r2SCAN predicts that the neutral point defect $\mathrm{Sb_{Ga}}$ (site 2 of 2) in Al$_2$InGa$_3$Sb$_6$ in Cm (calculated in a cell of 36 atoms) has a mean outward displacement of first-shell atoms from the defect site of 0.267 Å and a greatest distance moved by any host atom of 0.356 Å. r2SCAN gives a neutral C vacancy in Ti3CN2 in I4/mmm (30-atom cell) a mean outward displacement of first-shell atoms from the defect site of 0.098 Å and a greatest distance moved by any host atom of 0.146 Å. PBE predicts that a neutral Al vacancy (next to 1 As and 3 Bi) in Al2AsBi in P3m1 (36-atom cell) has a mean outward displacement of first-shell atoms from the defect site of -0.357 Å and a greatest distance moved by any host atom of 0.405 Å. PBE+D3(BJ) gives the neutral point defect $\mathrm{Vac_{Se}}$ (site 2 of 6) in WMoSe$_3$Te in P3m1 (calculated in a cell of 36 atoms) a mean outward displacement of first-shell atoms from the defect site of 0.074 Å and a greatest distance moved by any host atom of 0.159 Å.